First-principles data

Crystal & Symmetry & Functional & Remark & Result \\
\hline
fcc Ag (100) on orthorhombic BaSiO3 (001) & - & r²SCAN+rVV10 & - & shortest nearest-neighbour distance across the interface 2.44 Å; interface dipole Δ 1.73 eV \\
cubic PbSe (110) covered by rhombohedral TlBiS2 (10-14) & - & r²SCAN+rVV10 with HSE06 band edges & - & valence band offset of TlBiS2 with respect to PbSe -0.0436 eV; conduction band offset of TlBiS2 with respect to PbSe 0.0424 eV \\
Y4In2O & I4/mmm, no. 139 & r²SCAN & - & rigidity modulus 44 GPa; Young's modulus E 110 GPa \\
SrAu2Al2(102) & I4/mmm, no. 139 & r²SCAN & - & workfunction 3.47 eV \\
cubic MgRh2O4 (111) on hexagonal ScAl3C3 (0001) & - & r²SCAN+rVV10 & - & work of separation 4.31 J/m2; shortest nearest-neighbour distance across the interface 1.98 Å; interface dipole Δ -0.0809 eV \\
orthorhombic CaAg (001) on rhombohedral Sb (0001) & - & r²SCAN+rVV10 & - & work of separation 1.28 J/m2; shortest nearest-neighbour distance across the interface 2.75 Å; contact potential -1.11 eV \\
hexagonal C (0001) on cubic Rb2PbCl6 (111) & - & r²SCAN+rVV10 & this method failed a lab check: work of separation & work of separation 0.314 J/m2 \\
orthorhombic BeSiN2 (010) covered by cubic BeSe (110) & - & r²SCAN+rVV10 with HSE06 band edges & - & valence band offset of BeSe with respect to BeSiN2 1.72 eV; conduction band offset of BeSe with respect to BeSiN2 -1.45 eV \\
1L PtSe2 in contact with NbC (100) & - & r²SCAN+rVV10 & - & work of separation without relaxation 1.01 J/m2; interfacial spacing 2.77 Å; WF of the contact 3.70 eV; VL shift on addition of the two-dimensional layer 0.936 eV \\
P-421m BaTe3(100) on P-3m1 ThCu2P2(0001) & - & r²SCAN+rVV10 & - & work of separation 0.462 J/m2; shortest nearest-neighbour distance across the interface 2.57 Å; interface dipole Δ -0.0312 eV \\
hexagonal Mg (0001) on cubic FeCo (110) & - & r²SCAN+rVV10 & - & work of separation 2.59 J/m2; shortest nearest-neighbour distance across the interface 2.51 Å; contact potential -1.14 eV \\
Lu/AlGaAs2 (110) stack & - & r²SCAN & - & interface energy E_int -2.27 J/m2 \\
cubic LiCl (100) covered by cubic SrO (100) & - & r²SCAN+rVV10 with HSE06 band edges & - & valence band offset of SrO with respect to LiCl 0.499 eV; conduction band offset of SrO with respect to LiCl -2.62 eV \\
cubic CrN (100) on zircon-type ZrSiO4 (110) & - & r²SCAN+rVV10 & - & work of separation 1.33 J/m2; shortest nearest-neighbour distance across the interface 1.88 Å; interface dipole Δ -1.04 eV \\
hexagonal MoS2 (0001) covered by tetragonal Rb2CaH4 (001) & - & r²SCAN+rVV10 with HSE06 band edges & - & valence band offset of Rb2CaH4 with respect to MoS2 0.131 eV; conduction band offset of Rb2CaH4 with respect to MoS2 3.11 eV \\
cubic HfB12 (100) on tetragonal ZrS (001) & - & r²SCAN+rVV10 & - & work of separation 2.08 J/m2; shortest nearest-neighbour distance across the interface 2.04 Å; contact potential 1.27 eV \\
monoclinic TaSb2 (20-1) on orthorhombic Sr3P4 (010) & - & r²SCAN+rVV10 & this method failed a lab check: work of separation & work of separation 0.924 J/m2 \\
amorphous Nb0.7Ti0.3O2.35 on GaN & - & r²SCAN & a learned potential made the glass & dielectric film density 3.11 g/cm3; gate dielectric optical permittivity ε_opt 3.55 \\
ZrSe2/BiClTe van der Waals heterostructure & - & r²SCAN+rVV10 with HSE06 band edges & this method failed a lab check: barrier for holes & valence band offset of BiClTe with respect to ZrSe2 -0.0315 eV \\
Ni2CrS4 & Imma, no. 74 & r²SCAN+rVV10 & - & maximum local moment m_max 2.53 Bohr magnetons; magnetisation μ0M 0.23 T; abs((N_↑ − N_↓)/(N_↑ + N_↓)) at EF 66 % \\
CaFI on GeSe & - & r²SCAN+rVV10 & - & interlayer binding energy per unit area 13.4 meV/Å²; interlayer spacing 3.58 Å; interface dipole Δ -0.127 eV \\
cubic HfN (100)/wurtz-stannite AgCd2GaS4 (100) Schottky contact & - & r²SCAN+rVV10 with HSE06 band edges & this method failed a lab check: a barrier's change between two metals on one substrate & n-SBH 0.128 eV; p-SBH 2.10 eV \\
body-centered tetragonal In (101) on cubic CrN (100) & - & r²SCAN+rVV10 & - & shortest nearest-neighbour distance across the interface 2.38 Å; interface dipole Δ 0.0985 eV \\
MoSi2/Si (001) stack & - & r²SCAN & - & interface energy E_int 1.71 J/m2 \\
Fm-3m Pt(100) on I-42m NiSi3P4(100) & - & r²SCAN+rVV10 & - & shortest nearest-neighbour distance across the interface 2.24 Å; interface dipole Δ 0.552 eV \\
W0.25Mo0.75S2/PtTeSe van der Waals heterostructure & - & r²SCAN+rVV10 with HSE06 band edges & - & conduction band offset of W0.25Mo0.75S2 with respect to PtTeSe 0.421 eV \\
fcc Pb (100) on cubic ZrN (100) & - & r²SCAN+rVV10 & - & work of separation 1.12 J/m2; shortest nearest-neighbour distance across the interface 2.54 Å; contact potential 1.71 eV \\
Pm-3m CsCl(110) on P21/m TiS3(001) & - & r²SCAN+rVV10 & - & work of separation 0.256 J/m2; shortest nearest-neighbour distance across the interface 3.49 Å; interface dipole Δ -0.280 eV \\
interface of In0.375Al0.1875Ga0.4375As with In0.6875Ga0.3125As0.5P0.5 grown on InP(001) & - & HSE06 with spin–orbit coupling & - & conduction band offset of In0.6875Ga0.3125As0.5P0.5 with respect to In0.375Al0.1875Ga0.4375As -0.102 eV; valence band offset of In0.375Al0.1875Ga0.4375As with respect to In0.6875Ga0.3125As0.5P0.5 0.122 eV; calculated band gap Eg of In0.375Al0.1875Ga0.4375As 0.926 eV; calculated band gap Eg of In0.6875Ga0.3125As0.5P0.5 0.945 eV \\
TaNb2Te6 & C2/m & r²SCAN+rVV10 & - & net magnetization 0.00 μB/atom \\
Cmcm V2B3(010) on Pnnm FeAs2(101) & - & r²SCAN+rVV10 & - & shortest nearest-neighbour distance across the interface 2.29 Å; interface dipole Δ -0.450 eV \\
Pd(111) on ZnGa2O4(001) (spinel structure) & - & r²SCAN+rVV10 & - & interfacial separation 1.73 Å \\